First-principles data

crystal, symmetry, theory, B_0 [GPa]
Hf3ZrPd2, P4mm, PET-OMAD-S (machine-learned potential), 130